DFT results

r2SCAN gives Ti4Mn3Ru in Pmmm (remark: doubtful) a magnetic moment per atom of 0.34 μB/atom.

PBEsol gives rhombohedral CoNi3Fe4 in R3m a magnetic moment per atom of 1.63 μB/atom.

r2SCAN predicts that monoclinic V3InO7 in P21/m has a magnetic moment per atom of 0.36 μB/atom.

PBEsol+SOC gives tetragonal HfCrPt6 in P4/mmm a magnetic moment per atom of 0.35 μB/atom.

rSCAN gives FeNiPt6 in I4/mmm a magnetic moment per atom of 0.82 μB/atom.

HSE06 predicts that tetragonal NpAu2Si2 in I4/mmm has a magnetic moment per atom of 0.79 μB/atom.

PBEsol gives cubic Mn4CoRh7Al4 in P-43m a magnetic moment per atom of 1.02 μB/atom.

PBEsol gives monoclinic CuMoO4 in C2/c a magnetic moment per atom of 0.14 μB/atom.

PBE0 gives O3-LiCrO2 (alternating spin-up and spin-down (0001) planes) a magnetic moment per atom of 0.00 μB/atom.

AM05 gives hexagonal Mn3Ge in P63/mmc (uniaxially strained by +2.4% along [1-100]) a magnetic moment per atom of 1.09 μB/atom. In the lab, unstrained Mn3Ge (D0_22, I4/mmm) shows a saturation moment per atom of 0.23 μB (298 K, composition Mn3.4Ge).

r2SCAN gives tetragonal Cs2MnCl5Br in I4mm (↑↑↓ spin order) a magnetic moment per atom of 0.11 μB/atom.

HISS gives cubic VCu7 in Fm-3m a magnetic moment per atom of 0.37 μB/atom.

optPBE-vdW predicts that cubic ReRuFeAl in F-43m has a magnetic moment per atom of 0.43 μB/atom.

PBEsol predicts that Sr2Co4CuSb3 in P-4m2 has a magnetic moment per atom of 0.05 μB/atom.

PBEsol predicts that tetragonal CoCu3 in P4/nmm has a magnetic moment per atom of 0.37 μB/atom.

HISS predicts that tetragonal Ta3TiO8 in I-42m has a magnetic moment per atom of 0.25 μB/atom.